K₂OsBr₆ (space group Fm-3m), neutral point defect V_Os, 36-atom cell, chemical potentials of the pure elements by PET-OMat-S (machine-learned potential) → formation energy 2.7 eV
CoNi2Si6 (space group Immm), (001) surface, 5.7 Å film by PBE → mean distance to the nearest neighbour 2.320 Å, distance between the film's outermost nuclei 3.862 Å, shortest distance between two atoms 2.312 Å
Cd₃F₂Br₄ (space group I4/mmm) by PBEsol (remark: without LO-TO splitting) → highest zone-center phonon frequency 481 cm⁻¹
NaCuO₂ (space group C2/m), (100) slab, 11.5 Å thick layer by PBE+U → ionization potential 5.8 eV
CoNiAl₂ (space group P4/mmm), (110) slab, 8.0 Å thick layer by EAM (force field) → surface energy 2.4 J/m²
Cd₂ZnS₃ (space group P3m1), point defect Al_Zn (site 1 of 2), 1-in-6 replacement by PBE → lattice constant a 4.086 Å, lattice constant c 20.17 Å, mean distance from the doped site to its 4 nearest neighbours 2.341 Å, change in volume per atom 0.904 %
InTe (space group P6₃/mmc), 2D sheet, number of layers: 2 by r2SCAN+D3(BJ) → mean distance to the nearest neighbour 2.815 Å, height between the outermost atoms 14.52 Å, mean spacing of the layers 8.977 Å
In3As2Sb (space group P3m1), neutral Sb vacancy, 24-atom cell by PBE (remark: doubtful) → net spin moment of the cell 0.447 μB, largest spin moment on one atom 0.087 μB
WC-type NbN (space group P-6m2), (11-20) slab, 5.9 Å thick layer by vdW-DF → work function 3.7 eV [experiment: NbN (phase not stated): work function 3.92 eV]
Sn₄C₃Ge (space group R3m), neutral point defect Sn_Ge, 32-atom supercell by r²SCAN → mean outward shift of the defect site's first shell of neighbours 0.118 Å, largest shift of a host atom 0.173 Å
ordered W₀.₅Mo₀.₅Si₂ (space group Cmme), (110) slab, 3.9 Å thick layer by PBEsol → calculated band gap 0.0 eV
ordered Zr₀.₂Ti₀.₈N (space group I4/m), (001) slab, 4.3 Å thick layer by PBE → surface energy 1.3 J/m²
MoSi₂C₃ (space group P3m1) by PBE → density of states within about 0.4 eV of the Fermi level 0.371 states/eV per atom
VMo2GeSi5 (space group Cm), (010) surface, 4.5 Å film by r²SCAN → work function 4.6 eV
Cd₂AsCl (space group P3m1), (11-20) slab, 6.7 Å thick layer by MACE-MPA-0 (machine-learned potential) → surface energy 0.1 J/m²
TiPt₃Si₄ (space group Pm), point defect As_Si (site 1 of 4), 1-in-16 replacement by PBE → density of states within about 0.4 eV of the Fermi level 0.513 states/eV per atom
wurtzite InP, (10-10) slab, 10.9 Å thick layer by PBE → surface energy 0.5 J/m² [experiment: InP (F-43m): surface energy 0.86 J/m² (single crystal, (110) face, indentation bend fracture)]
TiWO4 (space group I-4m2), (100) surface, 7.8 Å film by r²SCAN → density of states within about 0.2 eV of the Fermi level 0.143 states/eV per atom
Fe₃Co₂Ni₇ (space group P2/m) by PBEsol → density of states within about 0.4 eV of the Fermi level 0.813 states/eV per atom, spin polarisation near the Fermi level -47.96 %, largest spin moment on one atom 2.736 μB
zinc-blende CdTe (space group F-43m), (110) slab, 4.7 Å thick layer by LAK → calculated smallest direct gap 2.225 eV [experiment: bulk CdTe (F-43m): band gap 1.45 eV (298 K)]
NbMo (space group Cmmm), (010) slab, 6.9 Å thick layer by SevenNet-0 (machine-learned potential) → surface energy 2.6 J/m²
Ni3Te2 (space group P21/m), (010) surface, 3.7 Å film by PBE → work function 4.5 eV
beta-Cu₂P₂O₇ (space group C2/m), (110) slab, 5.2 Å thick layer by MACE-MPA-0 (machine-learned potential) → surface energy 0.3 J/m²
BAl₃P₂As₂ (space group P3m1), neutral point defect Oᵢ, 32-atom cell, chemical potentials of the pure elements by AM05 (remark: doubtful: it includes the strain energy of another functional's geometry) → formation energy -2.4 eV